{"formula": "bare Co(0001) surface", "case": "ordered monolayer of the phosphonic acid C8H19O3P (R-PO(OH)2 → RPO3* + H2, R = octyl), areal density 3.17 nm⁻², 1-molecule supercell", "xc": "rev-vdW-DF2", "remark": "not checked against measurements; uncertain by about 0.2 μB", "change in the ferromagnetic slab's spin moment on coating [μB per molecule]": 0.1}